Simulation summary

DFT (r2SCAN) predicts that Sm<sub>2</sub>BiO<sub>2</sub> (space group I4/mmm, no. 139) has a wavelength (dip in reflectance) of 530 nm and a reflectance (dip in reflectance) of 9 %.
r2SCAN+rVV10 gives InZrTe<sub>2</sub> (space group P-3m1, no. 164) a wavelength (dip in reflectance) of 510 nm and a reflectance (dip in reflectance) of 26 %.